Within PET-OMAD-S (machine-learned potential), ordered Mg<sub>0.25</sub>Zn<sub>0.75</sub>S<sub>0.25</sub>Te<sub>0.5</sub>Se<sub>0.25</sub> (space group Pmm2, orthorhombic) is found to have a K<sub>0</sub> of 52 GPa.
Within HSE06, Ba3MgN (space group Pm-3m) is found to have a K<sub>0</sub> of 28 GPa.
CaSnTi<sub>2</sub>O<sub>6</sub> (space group Amm2, orthorhombic) was studied in r2SCAN, where its K<sub>0</sub> equals 95 GPa.
Sr<sub>2</sub>TiGeO<sub>6</sub> (space group Fm-3m, cubic) was studied in rigid-ion Morse (force field), where its K<sub>0</sub> equals 184 GPa.
Within PBEsol, ordered Ga<sub>0.5</sub>Al<sub>0.5</sub>Sb<sub>0.75</sub>As<sub>0.25</sub> (space group Pmm2, orthorhombic) is found to have a K<sub>0</sub> of 56 GPa.
Within PBEsol, PdAu<sub>2</sub>Zn (space group I-4m2, tetragonal) is found to have a K<sub>0</sub> of 170 GPa.
Within SevenNet-l3i5 (machine-learned potential), KRb3Br2Cl2F4 (space group Amm2) is found to have a K<sub>0</sub> of 13 GPa.
ordered HgSe<sub>0.2</sub>Te<sub>0.8</sub> (space group I-4m2, tetragonal) was studied in Stillinger-Weber (force field), where its K<sub>0</sub> equals 44 GPa.
HgZn<sub>5</sub>S<sub>4</sub>Te<sub>2</sub> (space group R3, rhombohedral) was studied in PBEsol, where its K<sub>0</sub> equals 64 GPa.
ordered In<sub>0.25</sub>Al<sub>0.75</sub>Sb (space group P-4m2, tetragonal) was studied in PBEsol, where its K<sub>0</sub> equals 51 GPa.
CaZr<sub>2</sub>Ru<sub>2</sub> (space group I4/mmm, tetragonal) was studied in PET-OMat-S (machine-learned potential), where its K<sub>0</sub> equals 98 GPa.
Within PBEsol, W<sub>6</sub>RuCo (space group Pm-3, cubic) is found to have a K<sub>0</sub> of 316 GPa.
Ni<sub>2</sub>ZnGe (space group P4/mmm, tetragonal) was studied in PBEsol, where its K<sub>0</sub> equals 176 GPa.
Within HSE06, IrCuZnSn (space group I-4m2, tetragonal) is found to have a K<sub>0</sub> of 162 GPa.
Within PET-OMAD-S (machine-learned potential), TaRuC (space group P-62m, hexagonal) is found to have a K<sub>0</sub> of 327 GPa.
CsLaTl<sub>2</sub>I<sub>6</sub> (space group R3, rhombohedral) was studied in PBEsol, where its K<sub>0</sub> equals 10 GPa.
Within MACE-MPA-0 (machine-learned potential), VWCN (space group Pm, monoclinic) is found to have a K<sub>0</sub> of 367 GPa.
CdAlNO (space group Pmc2<sub>1</sub>, orthorhombic) was studied in PBEsol, where its K<sub>0</sub> equals 148 GPa.
Within SevenNet-0 (machine-learned potential), Mn<sub>3</sub>Pb (space group P6<sub>3</sub>/mmc, hexagonal) is found to have a K<sub>0</sub> of 66 GPa.
IrGa2 (space group Fm-3m) was studied in PBEsol, where its K<sub>0</sub> equals 152 GPa.
CuMg2AlTe4 (space group I-42m) was studied in MACE-MPA-0 (machine-learned potential), where its K<sub>0</sub> equals 43 GPa.
Within HSE06, SrMgCu<sub>2</sub>Si<sub>2</sub> (space group P-3m1, trigonal) is found to have a K<sub>0</sub> of 71 GPa.
Nb<sub>2</sub>Ta<sub>2</sub>CN<sub>2</sub> (space group Imm2, orthorhombic) was studied in SevenNet-0 (machine-learned potential), where its K<sub>0</sub> equals 252 GPa.
Within PET-OMat-S (machine-learned potential), NbZr4Zn3 (space group P4/mmm) is found to have a K<sub>0</sub> of 106 GPa.
Within MACE-MPA-0+D3(BJ) (machine-learned potential), ordered YIn<sub>0.5</sub>Al<sub>0.5</sub>S<sub>3</sub> (space group R3, rhombohedral) is found to have a K<sub>0</sub> of 75 GPa.
GaAlNP (space group P-4m2, tetragonal) was studied in PET-OMat-S (machine-learned potential), where its K<sub>0</sub> equals 111 GPa.
Within SevenNet-0 (machine-learned potential), TiNbGa<sub>2</sub>As<sub>2</sub> (space group P4mm, tetragonal) is found to have a K<sub>0</sub> of 133 GPa.
Within rVV10, ordered W<sub>0.75</sub>Mo<sub>0.25</sub>SeTe (space group Pmm2, orthorhombic) is found to have a K<sub>0</sub> of 44 GPa.
TlMgScI<sub>2</sub>Br<sub>4</sub> (space group C2, monoclinic) was studied in PET-OMAD-S+D3(BJ) (machine-learned potential), where its K<sub>0</sub> equals 22 GPa.
Within PBEsol, CdTiBr<sub>6</sub> (space group R-3, rhombohedral) is found to have a K<sub>0</sub> of 25 GPa.
Within PBEsol, La3CuAl3Si2 (space group P-62m) is found to have a K<sub>0</sub> of 79 GPa.
Within PET-OMat-S (machine-learned potential), NaPSe<sub>2</sub> (space group R-3m, rhombohedral) is found to have a K<sub>0</sub> of 41 GPa.